Computed values

HSE06 gives LaScCu₂O₄ in P3̄m1 a formation energy of -2.39 eV/atom.
PET-OMAD-S (machine-learned potential) gives vanadium digermanide (VGe₂) in I4/mmm (remark: without LO-TO splitting) a highest zone-center phonon of 242 cm-1.
N12 predicts that Ba2ScSbO6 in Fm-3m (+2.25% biaxial strain in the (001) plane) has an energy relative to the unstrained cell of 11.92 meV/atom and a mean in-plane stress, positive in tension of 6.180 GPa.
vdW-DF gives cobalt mononitride (CoN) in F4̄3m (external pressure of 3 GPa) (remark: without LO-TO splitting) a highest zone-center phonon of 579 cm-1.
In experiments on unstrained Ga2O3 (β, C2/m), the smallest direct gap is 4.9 eV (ARPES). DD-RSH-CAM predicts that Ga2O3 in R3m (on the lattice of Al2O3) has a calculated smallest direct gap of 6.627 eV.
PBEsol predicts that ordered Ca₀.₅Sr₂.₅As₂ in P3̄m1 has an elastic constant C13 of 29.32 GPa, an elastic constant C33 of 36.50 GPa, an elastic constant C44 of 28.55 GPa, a Poisson's ratio (Hill average) of 0.305, a longitudinal speed of sound in a polycrystal of 3.755 km/s and a transverse speed of sound in a polycrystal of 1.990 km/s.
OFR2 predicts that Sr4SnSe5 in R-3m has an electron effective mass of 0.32 m_e.
PBEsol gives CaY₂Te₃ in P3̄m1 (remark: without LO-TO splitting) a highest zone-center phonon of 186 cm-1.
HSE06 gives Zn₂BiS in R3̄m (remark: without LO-TO splitting) a highest zone-center phonon of 171 cm-1.
PBEsol predicts that Ru2Rh4In5Ga in I4mm (+3% uniaxial strain along [110], other dimensions held) has a lowest optical phonon at the zone centre (negative if imaginary) of 59.03 cm⁻¹.
LDA gives MoVSe₄ in P6̄m2 a magnetic moment of 0.06 μB/atom.
PET-OMat-S (machine-learned potential) gives Tl₂In₃P₃S₃ in Pm a shear modulus (Hill average) of 15.92 GPa, a Young's modulus (Hill average) of 40.75 GPa, a highest zone-centre vibration of the computed cell of 335.8 cm⁻¹, an energy of mixing from In5P3S3 and Tl5P3S3 in the Pmm2 structure of 6.250 meV/atom, a Poisson's ratio (Hill average) of 0.280 and a longitudinal speed of sound in a polycrystal of 3.231 km/s.